DFT-HSE06 predicts that PbSn4S5 in I4 has a heat of formation of -0.4 eV/atom. MACE-MPA-0 (machine-learned potential) predicts that Ca2IrRhSi2 in P21/m has a heat of formation of -0.8 eV/atom. DFT-r2SCAN gives Sc4Si3GeO14 in R-3m a heat of formation of -3.3 eV/atom. SCAN+rVV10 gives BaSr2Sc2O6 in I4/mmm (remark: doubtful: it includes the strain energy of another functional's geometry) a heat of formation of -3.4 eV/atom. SOGGA gives Ti7NbMo2Ni2 in I4mm a heat of formation of -0.1 eV/atom. PET-OMat-S (machine-learned potential) gives V2Ir3Zn in P4/mmm a heat of formation of -0.4 eV/atom. r²SCAN+rVV10 gives a 2D form of manganese(II) fluorosulfate in P-3 (layer number N = 1) a heat of formation of -1.8 eV/atom. DFT-r2SCAN gives Sc4AgIn2Ga in R-3m a heat of formation of -0.5 eV/atom.